Computed values

transition-state theory on HSE06-D3(BJ)//r2SCAN+rVV10 run on methylated amorphous SiO2 as a model for SiOCH, with 2.8 Si–CH3 nm⁻² and 1.4 OH nm⁻², SiH2I2 adsorbed on a full inhibitor layer of (dimethylamino)trimethylsilane (bound by SiMe3(NMe2) + H* → SiC3H9* + C2H7N; 0.7 per nm²), 1.45 nm² periodic slab model (remark: not checked against measurements; one patch of a glass that a learned potential made; the slab may have a lower form; with estimated vibrations) finished: log10 k_des (k_des in s⁻¹) for desorption of the intact molecule at 250 °C = 10.6, log10 k_des (k_des in s⁻¹) for desorption of the intact molecule at 400 °C = 12.0, log10 k_des (k_des in s⁻¹) for desorption of the intact molecule at 550 °C = 12.9
transition-state theory on rev-vdW-DF2//r2SCAN+rVV10 (no better than guessing on published processes) run on bare Cu(111) versus amorphous SiO2 with 4.1 OH per nm², initial uptake of AlCl3 after the inhibitor (dimethylamino)trimethylsilane (100 Pa; a full layer wherever it stays), precursor at 10 Pa (remark: this method missed its lab check on sticking probabilities; first steps on ideal surfaces, not a film's selectivity; one patch of a glass that a learned potential made; the limits are for a further step that takes 1 s or no time; the reference surface relaxed to a lower form; the slab has a lower form; this approach missed its lab check on selectivity; uptake on Cu(111) may be too high; uptake on SiO2 may be too high) finished: lower bound on the uptake rate on Cu(111) relative to that on SiO2 at 150 °C, as log10 = 7.4, lower bound on the uptake rate on Cu(111) relative to that on SiO2 at 250 °C, as log10 = 3.9, upper bound for the uptake rate on Cu(111) relative to that on SiO2, as log10, at 150 °C = 11.1, upper bound for the uptake rate on Cu(111) relative to that on SiO2, as log10, at 250 °C = 9.9
PBE0-D3(BJ)/SMD//B3LYP-D4 run on the aqueous cleavage of the Hf-O bond of Hf(OH)3-OZr(OH)3 (a cluster model of doped or mixed HfO2) by HF2⁻, 3 further explicit waters, etchant at 1 mol/L, a path on which the metal first binds the new group (remark: this method missed its lab check; includes the metal's uptake of water; the metal may hold too few waters; forms with a further bridge, which can be much lower, were left out) finished: ΔG(separated reactants → Int3, 25 °C) with the bond unbroken and a new metal-bound group other than H₂O = -110.7 kJ/mol, ΔG_TS4 relative to the sum of the isolated reactants (Hf-O scission, T = 25 °C) = -64.7 kJ/mol, Gibbs free energy change from the separated reactants to the product complex at 25 °C = -97.0 kJ/mol
r2SCAN with HSE06 band edges run on 3C-silicon carbide (F-43m), Be_Si (remark: a further charge may be stable) finished: max. stable charge state q = 0.00 e, q_min (lowest stable charge state) = -2 e
HSE06 on r2SCAN+rVV10 geometries run on Y-doped polar orthorhombic (Pca2_1) HfO2 with Y on 6.25% of cation sites, compensating vacancies on 1.56% and uncompensated vacancies on 3.12% of the O sites, stress-free, single Hf30Y2O61 special quasirandom structure, lowest-barrier path found without constraints for polarization reversal in 32 formula units (remark: not checked against measurements; an electronic state is unsure; the saddle is unconfirmed; a path that begins at a vacancy wasn't tried) finished: energy barrier for polarization reversal = 63.1 meV per formula unit
optB88-vdW//r2SCAN+rVV10 run on a-TiO2 (4.1 OH/nm²), reaction O-H* + MoCl5 → O-MoCl4* + HCl at a full inhibitor layer of bis(dimethylamino)dimethylsilane (bound by SiMe2(NMe2)2 + H* → SiC4H12N* + C2H7N; 2.0 per nm²), 1.46 nm² periodic slab model (remark: not checked against measurements; one patch of a glass that a learned potential made) finished: transition-state energy referenced to the reactants at infinite separation = -0.33 eV, ETS(inhibited) − ETS(uninhibited), each at its best site = 0.57 eV, energy of the adsorbed products relative to the separated reactants = -0.96 eV, reaction energy to the fully separated products, referenced to the separated reactants = -0.59 eV
harmonic transition-state theory on optB88-vdW//rev-vdW-DF2 run on reaction RuO(Cp)* → RuO* + (Cp)* on Ru(10-15) (remark: the same calculation in rev-vdW-DF2 missed its lab check on barriers; the barrier may be too low, as DFT didn't follow the whole path) finished: log10 of the rate constant of the forward reaction in s⁻¹ at 200 °C = 10.3, log10 of the rate constant of the forward reaction in s⁻¹ at 300 °C = 10.8, log10 of the rate constant of the forward reaction in s⁻¹ at 400 °C = 11.1, log10 of the reverse rate constant in s⁻¹ at 300 °C, per site at unit coverages = 7.4
CCSD(T)//ωB97X-D3(BJ) run on gas-phase dissociation Si(allyl)F3 → Si(allyl)F2 + F (remark: not checked against measurements) finished: energy required to break the bond at T = 0 K = 6.88 eV
harmonic transition-state theory on RPBE//rev-vdW-DF2 run on reaction Mo(Cp)* + O* → Mo* + cyclo[CH(O)CHCHCHCH]* on Mo(321) (remark: only an estimate, as no saddle converged) finished: log10 of the site-normalized forward rate constant in s⁻¹ at unit coverages, 200 °C = -10.8, log10 of the site-normalized forward rate constant in s⁻¹ at unit coverages, 300 °C = -6.5, log10 of the site-normalized forward rate constant in s⁻¹ at unit coverages, 400 °C = -3.4, log10 of the reverse rate constant in s⁻¹ at 300 °C, per site at unit coverages = 6.9
DFT-PBEsol run on wurtzite ZnO with Ca on 8.33% of the cation sites, (0001) film at -1% biaxial strain, one quasi-random Zn44Ca4O48 cell, single domain (remark: the same calculation in r2SCAN+rVV10 missed its lab check) finished: piezoelectric strain coefficient d33,f of a clamped thin film, normal to the film plane = 5.96 pm/V
LAK + Boltzmann transport with a constant mean free path run on Ir2Al9 (P21/c), r²SCAN geometry, a < b < c setting (remark: the same calculation in r2SCAN missed its lab check; a component's sign depends on the scattering that is assumed) finished: low-field ordinary Hall constant at 295 K, averaged over field directions (positive if hole-like) = 2.44 ×10⁻¹⁰ m³/C
r2SCAN+rVV10 run on shorted capacitor of polar (Pca21) Hf0.5Zr0.5O2 (001) on Ti-ended TiN(111) and under W(110), 8 cation planes thick, ordered alloy, rock-salt TiN and bcc W strained to fit the film, abrupt single-domain model, polarization counted from cubic fluorite, polarized toward the top interface, planes counted from the interface that the polarization points away from (remark: not checked against measurements) finished: average Bader charge of the cations in cation plane 7 = 2.66 e, average Bader charge of the cations in cation plane 8 = 2.27 e